Crystal, Space group, Case, Method, Remark, Result
MnFe4Pt3Ni4, Pmmm, "neutral Ni monovacancy (V_{Ni}) (next to 6 Fe, 2 Ni and 4 Pt), 48-site supercell", r²SCAN+rVV10, -, "near-Fermi-level density of states (DOS, window half-width ≈ 0.4 eV) 0.593 states/eV per atom; spin polarization near the Fermi level -53.66 %; net spin magnetisation per cell 82.13 μB; largest local magnetic moment (spin contribution) 3.912 μB"
Mn2Fe3Co, P3m1, -, PBEsol, -, unit cell dimension a 3.939 Å; unit-cell parameter c 4.824 Å
CaNbSi2O7, C2, "neutral F in an interstitial position (F_{i}), 33-site supercell", r2SCAN, -, "near-Fermi-level density of states (DOS, window half-width ≈ 0.4 eV) 0.480 states/eV per atom"
Sc6Ru5Ge, Immm, -, r2SCAN, -, V/N 17 A^3/atom
Rb2NaIrBr6, P-3m1, -, PBEsol, -, E_f -1.3 eV/atom
Pt2NiSi4(11-20) surface, R-3m, film 7.5 angstroms in thickness, HSE06, -, E_vac − EF 5.0 eV
YF3(0001) surface, P-3c1, film 10.4 angstroms in thickness, SCAN+rVV10, -, electron affinity χ 1.2 eV
MgNiSi, Pnma, "Co at the Ni position (Co_{Ni}), sublattice concentration 1/8", PBEsol, -, "near-Fermi-level density of states (DOS, window half-width ≈ 0.4 eV) 0.366 states/eV per atom"
Ti4C2SbP(11-20) surface, P-6m2, film 7.9 angstroms in thickness, r²SCAN+SOC, doubtful: it includes the strain energy of another functional's geometry, γ_surf 2.0 J m-2
Sc3PdAl3Si2, P-62m, -, r2SCAN, -, unit cell dimension a 6.607 Å; unit-cell parameter c 4.062 Å; volumetric mass density 4.092 g cm⁻³; mean nearest-neighbor separation 2.633 Å; smallest interatomic separation 2.553 Å
La3RhPt2In3, P31m, "neutral In monovacancy (V_{In}), 27-site supercell", HISS, -, "near-Fermi-level density of states (DOS, window half-width ≈ 0.4 eV) 0.569 states/eV per atom"
RaMg2S3, Immm, "As substituting for S (6-fold site), 1 in 27", HLE17, -, net spin magnetisation per cell 1 μB; largest local magnetic moment (spin contribution) 0.396 μB
Sc2InN3, C2/c, "(010) surface, 9.6 Å film", PBEsol, -, VBM depth below vacuum 4.3 eV
ordered Cd0.6Zn0.4Se0.2Te0.8, F222, "Sb at the Te position (Sb_{Te}) (next to 2 Cd and 2 Zn), sublattice concentration 1/12", HSE06, doubtful: it includes the strain energy of another functional's geometry, substitution energy E_sub 2.0 eV
In6P4SbAs, Pm, -, PBEsol, -, V/N 27 A^3/atom
chalcopyrite CdGeP2, -, "Fe at the Cd position (Fe_{Cd}), sublattice concentration 1/8", HSE06, -, substitution energy E_sub 0.0 eV